Computed values

According to HISS, H-decorated O vacancy near the interface of amorphous HfO2 on amorphous In3GaZn2O8 (z = 2.0 Å into amorphous HfO2, with z = 0 at interface 1) (remark: one site in one model; a lower structure may be missing; the passivant doesn't stay bonded at the defect; its depth differs with its charge; not checked against measurements) has a passivation reaction energy (negative if exothermic) exchanging atoms with H2 molecules (Fermi level at mid-gap of amorphous In3GaZn2O8) of -1.53 eV. According to HISS, a C dangling bond (backed by three Si, a C adatom over a second-layer C) with added H near the interface of SiO2 on the polar faces of 4H-SiC (d = 0.4 Å into a-SiO2 from interface 1, 4H-SiC(0001) Si face / a-SiO2) (remark: one site in one model; a lower structure may be missing; the same calculation in HSE06 missed its lab check) has a passivation reaction energy (negative if exothermic) exchanging atoms with H2 molecules (Fermi level at mid-gap of 4H-SiC) of -1.42 eV. At the HSE06 level, an O vacancy with added 2 H near the interface of monoclinic HfO2(001) on amorphous SiO2 (1.5 Å into the monoclinic HfO2 from interface 1) (remark: one site in one model; not checked against measurements) shows a passivation reaction energy (negative if exothermic) exchanging atoms with H2 molecules (Fermi level at mid-gap of monoclinic HfO2) of -1.59 eV. At the HISS level, an O vacancy with added H near the interface of amorphous SiO2 on amorphous InGaZnO4 (model 2) (2.3 Å into the amorphous InGaZnO4 from interface 1) (remark: one site in one model; the defect moves or rebonds away from this site; an unsure charge correction; a lower structure may be missing; the passivant doesn't stay bonded at the defect; a nearby site is lower; a lower state of another sort isn't counted; includes a wider rearrangement of the stack; not checked against measurements) shows a passivation reaction energy (negative if exothermic) exchanging atoms with H2 molecules (Fermi level at mid-gap of amorphous InGaZnO4) of -1.72 eV. At the r2SCAN level, Mg on Zn's site with added H near the interface of amorphous HfO2 on amorphous InGaZn4O7 (2.3 Å into the amorphous InGaZn4O7 from interface 1) (remark: one site in one model; not checked against measurements) shows a passivation reaction energy (negative if exothermic) exchanging atoms with H2 molecules (Fermi level at mid-gap of amorphous InGaZn4O7) of -1.61 eV. According to r2SCAN, H-decorated O vacancy near the interface of amorphous HfO2 on amorphous InGa3Zn2O8 (z = 1.0 Å into amorphous HfO2, with z = 0 at interface 1) (remark: one site in one model; includes a wider rearrangement of the stack; a lower structure may be missing; the passivant doesn't stay bonded at the defect; not checked against measurements) has a passivation reaction energy (negative if exothermic) exchanging atoms with H2 molecules (Fermi level at mid-gap of amorphous InGa3Zn2O8) of -1.38 eV. According to HSE06, a Si dangling bond (backed by three Si, a centre of the Pb family) with added H near the interface of (001) silicon with a Si2N2O overlayer (0.9 Å from interface 1 on the Si side) (remark: one site in one model; a lower structure may be missing; this method missed its lab check) has a passivation reaction energy (negative if exothermic) exchanging atoms with H2 molecules (Fermi level at mid-gap of Si) of -0.97 eV. At the HISS level, a trivalent silicon defect (bonded to two Si and one O) capped with H near the (001) Si/Al2O3 interface (bottom interface Si(001)/Al2O3, no. 2, 0.6 Å on the Si side) (remark: one site in one model; a lower structure may be missing; the same calculation in HSE06 missed its lab check) shows a passivation reaction energy (negative if exothermic) exchanging atoms with H2 molecules (Fermi level at mid-gap of Si) of -1.31 eV. According to HSE06, near-interface N_O plus H in an a-Al2O3/a-InGaZn4O7 stack (z = 6.4 Å into amorphous InGaZn4O7, with z = 0 at interface 1) (remark: one site in one model; includes a wider rearrangement of the stack; its depth differs with its charge; not checked against measurements) has a passivation reaction energy (negative if exothermic) exchanging atoms with H2 molecules (Fermi level at mid-gap of amorphous InGaZn4O7) of -1.67 eV. According to r2SCAN, a trivalent germanium defect (bonded to two Ge and one O) capped with H near the (001) Ge/Al2O3 interface (bottom interface Ge(001)/Al2O3, no. 2, 0.2 Å on the Ge side) (remark: one site in one model; a lower structure may be missing; not checked against measurements) has a passivation reaction energy (negative if exothermic) exchanging atoms with H2 molecules (Fermi level at mid-gap of Ge) of -0.38 eV. At the HSE06 level, a Ga dangling bond (backed by two As and one O) with added H near the interface of Al2O3 on Ga-terminated GaAs(001) (0.7 Å into the GaAs from interface 1, the upper cation-terminated (001) face of GaAs against Al2O3) (remark: one site in one model; a lower structure may be missing; not checked against measurements) shows a passivation reaction energy (negative if exothermic) exchanging atoms with H2 molecules (Fermi level at mid-gap of GaAs) of -0.34 eV. According to HISS, a complex of one oxygen vacancy and 2 additional hydrogen atoms near the boundary between an amorphous Al2O3 film and bixbyite-phase In2O3(001) (at a depth of 0.0 Å from interface 1 in bixbyite In2O3) (remark: one site in one model; the passivant doesn't stay bonded at the defect; a nearby site is lower; a lower state of another sort isn't counted; its depth differs with its charge; not checked against measurements) has a passivation reaction energy (negative if exothermic) exchanging atoms with H2 molecules (Fermi level at mid-gap of bixbyite In2O3) of -1.94 eV. According to r2SCAN, O-deficient site (V_O) with 2 H added, close to the a-HfO2/a-In2O3 interface (z = 0.6 Å into amorphous In2O3, with z = 0 at interface 1) (remark: one site in one model; a lower structure may be missing; the passivant doesn't stay bonded at the defect; includes a wider rearrangement of the stack; not checked against measurements) has a passivation reaction energy (negative if exothermic) exchanging atoms with H2 molecules (Fermi level at mid-gap of amorphous In2O3) of -4.73 eV. At the HISS level, H-decorated O vacancy near the interface of amorphous Al2O3 on amorphous InGa3Zn2O8 (z = 0.7 Å into amorphous Al2O3, with z = 0 at interface 1) (remark: one site in one model; a lower structure may be missing; the passivant doesn't stay bonded at the defect; includes a wider rearrangement of the stack; not checked against measurements) shows a passivation reaction energy (negative if exothermic) exchanging atoms with H2 molecules (Fermi level at mid-gap of amorphous InGa3Zn2O8) of -2.67 eV. At the HISS level, an O vacancy with added H near the interface of amorphous Al2O3 on amorphous SiO2 (0.6 Å into the amorphous Al2O3 from interface 1) (remark: one site in one model; a lower structure may be missing; includes a wider rearrangement of the stack; not checked against measurements) shows a passivation reaction energy (negative if exothermic) exchanging atoms with H2 molecules (Fermi level at mid-gap of amorphous Al2O3) of -2.24 eV. According to HSE06, an N dangling bond (backed by two Si) with added H near the interface of nitrided SiO2 on Si(110) (0.2 Å from interface 2 on the Si side) (remark: one site in one model; the defect moves or rebonds away from this site; a lower structure may be missing; this method missed its lab check) has a passivation reaction energy (negative if exothermic) exchanging atoms with H2 molecules (Fermi level at mid-gap of Si) of -1.12 eV. At the HISS level, a near-interfacial O-DB (backed by 2 Hf, H added) in the amorphous HfO2/1L-WS2 stack (z = 1.2 Å into amorphous HfO2, with z = 0 at interface 1) (remark: one site in one model; a lower structure may be missing; not checked against measurements) shows a passivation reaction energy (negative if exothermic) exchanging atoms with H2 molecules (Fermi level at mid-gap of monolayer WS2) of -1.93 eV. At the HISS level, a dangling bond on twofold Si-coordinated N with H added near the Si3N4/Si(001) interface (z = 0.6 Å into amorphous Si3N4, with z = 0 at interface 2) (remark: one site in one model; a lower structure may be missing; not checked against measurements) shows a passivation reaction energy (negative if exothermic) exchanging atoms with H2 molecules (Fermi level at mid-gap of Si) of -1.23 eV. At the HSE06 level, Ge_3≡Ge• + H near the HfO2/Ge(001) interface (bottom interface Ge(001)/HfO2, no. 2, 0.6 Å on the Ge side) (remark: one site in one model; a lower structure may be missing; not checked against measurements) shows a passivation reaction energy (negative if exothermic) exchanging atoms with H2 molecules (Fermi level at mid-gap of Ge) of -0.47 eV. According to HSE06, an O vacancy with added 2 H near the interface of HfO2/SiO2 on Si0.75Ge0.25(001) strained to Si (0.1 Å inside the amorphous SiO2 layer, measured from interface 1 with the upper (001) face of Si0.75Ge0.25) (remark: one site in one model; not checked against measurements) has a passivation reaction energy (negative if exothermic) exchanging atoms with H2 molecules (Fermi level at mid-gap of Si0.75Ge0.25) of -0.11 eV. At the HSE06 level, an O vacancy with added 2 H near the interface of amorphous Al2O3 on amorphous InGaZnO4 (1.2 Å into the amorphous Al2O3 from interface 1) (remark: one site in one model; includes a wider rearrangement of the stack; a lower structure may be missing; the passivant doesn't stay bonded at the defect; an unsure charge correction; not checked against measurements) shows a passivation reaction energy (negative if exothermic) exchanging atoms with H2 molecules (Fermi level at mid-gap of amorphous InGaZnO4) of -2.75 eV. At the HISS level, W on In's site with added H near the interface of amorphous Al2O3 on amorphous In3GaZn2O8 (6.5 Å into the amorphous In3GaZn2O8 from interface 1) (remark: one site in one model; not checked against measurements) shows a passivation reaction energy (negative if exothermic) exchanging atoms with H2 molecules (Fermi level at mid-gap of amorphous In3GaZn2O8) of -1.27 eV. According to HSE06, a Si dangling bond (backed by two Si and one O) with added H near the interface of HfO2/SiO2 on Si(001) (model 2) (0.6 Å beneath the top (001) surface of Si in contact with SiO2, interface 1) (remark: one site in one model; a lower structure may be missing; this method missed its lab check) has a passivation reaction energy (negative if exothermic) exchanging atoms with H2 molecules (Fermi level at mid-gap of Si) of -1.38 eV.